Simulation summary

Ba5Nb2Pd4 (P4/mmm); GGA-PBEsol; formation energy per atom -0.17 eV per atom
BaIn2Pb2 (C2/m); r²SCAN; formation energy per atom -0.35 eV per atom
Ga2Mg (Pnma, orthorhombic); r²SCAN; formation energy per atom -0.06 eV per atom [expt.: Ga2Mg (phase not stated): formation enthalpy = -0.11815 eV/atom (referred to solid Mg and solid Ga)]
ThC3 (R-3m, rhombohedral); r²SCAN; formation energy per atom -0.05 eV per atom
Li5Ir2GaSi2 (R-3m); r²SCAN; formation energy per atom -0.48 eV per atom
Zn5Ni3 (P4/mmm, tetragonal); r²SCAN; formation energy per atom -0.20 eV per atom
AlBeIr2 (Fm-3m, cubic); r²SCAN; formation energy per atom -0.83 eV per atom
Al3Au2CuOs2 (P4/mmm, tetragonal); GGA-PBEsol; formation energy per atom -0.33 eV per atom